According to rev-vdW-DF2, solid Ni2(C5H5)2(CO)2 (molecular crystal, space group P-1, 4 formula units per primitive cell, an ordered model of a disordered crystal) has a density of 1.904 g/cm^3.